First-principles data

Crystal & Symmetry & Case & Theory & Remark & Result \\
\hline
ordered Mg$_{0.5}$Hg$_{0.5}$Se & P4/mmm & at 1.5 GPa & DFT (PBE) & - & density of states N(E) averaged over approximately E$_F$ ± 0.2 eV 0.265 states/eV per atom; Fermi velocity averaged over the Fermi surface 6.064 10⁵ m/s \\
InGaPSb & Pmm2 & - & CHGNet 0.3.0 (machine-learned potential) & doubtful: it relaxed to a cell whose proportions differ from the given one's by over 8%; without LO-TO splitting & top zone-centre optical mode 213 cm⁻¹ \\